{"compound": "Ni3Al", "space_group": "Pm-3m", "system": "B migration by the interstitial mechanism, at the highest saddle for diffusion in three dimensions, B next to 4 Ni and 2 Al", "method": "r2SCAN", "remark": "run without spin, though r2SCAN would give the crystal moments", "lower local-mode energy ħω_⊥ of boron transverse to the path (frozen host) [meV]": 64, "higher vibrational energy ħω of B perpendicular to the migration path (host atoms fixed) [meV]": 120}
{"compound": "amorphous SiO2 with 4.1 OH per nm²", "system": "band of the bend of OH bonded to Si (the highest in wavenumber of 3 such; one mode per cell) at the reacting site before the step O-H* + SiH3(NiPr2) → O-SiH3* + HNiPr2, 1.5 nm² cell", "method": "r2SCAN+rVV10", "remark": "such values missed their lab check in r2SCAN+rVV10; one small patch, and a learned potential made the glass", "harmonic normal-mode frequency [1/cm]": 1067, "harmonic vibrational frequency upon H-to-D isotopic substitution [1/cm]": 819}